Calculated properties

Crystal  Space group  Theory  Mass-specific isochoric heat capacity at 298 K [J g⁻¹ K⁻¹]
tetragonal Be2CaN2  I4/mcm, #140  r2SCAN  0.879
Ba2MgF6  P-3m1  r2SCAN  0.480